First-principles data

scalar-relativistic CCSD(T) predicts that an isolated pair of neutral Cr and Zr atoms (lowest electronic state found, relative to the separate atoms) (remark: not checked against measurements) has an interaction energy (0.35 Å apart) of 4394.5 eV, an interaction energy (0.4 Å apart) of 3036.9 eV, an interaction energy (0.45 Å apart) of 2180.1 eV, an interaction energy (0.5 Å apart) of 1599.6 eV, an interaction energy (0.6 Å apart) of 903.2 eV and an interaction energy (0.7 Å apart) of 526.2 eV.
scalar-relativistic LDA predicts that an isolated system of one neutral nitrogen atom and one neutral osmium atom (lowest state found, E(AB) − E(A) − E(B)) (remark: not checked against measurements) has an interaction energy (0.5 Å apart) of 790.1 eV, an interaction energy (0.6 Å apart) of 431.8 eV and an interaction energy (0.7 Å apart) of 237.4 eV.
scalar-relativistic r²SCAN predicts that an isolated pair of neutral Cl and Os atoms (lowest electronic state found, relative to the separate atoms) (remark: not checked against measurements) has an interaction energy (0.7 Å apart) of 574.8 eV, an interaction energy (0.8 Å apart) of 347.4 eV and an interaction energy (0.9 Å apart) of 211.5 eV.
scalar-relativistic ωB97M-V gives an isolated pair of neutral Ne and Sc atoms (lowest electronic state found, relative to the separate atoms) (remark: not checked against measurements) an interaction energy (1.5 Å apart) of 5.780 eV, an interaction energy (1.6 Å apart) of 3.719 eV, an interaction energy (1.8 Å apart) of 1.620 eV, an interaction energy (2 Å apart) of 0.819 eV, an interaction energy (2.2 Å apart) of 0.488 eV and an interaction energy (2.4 Å apart) of 0.313 eV.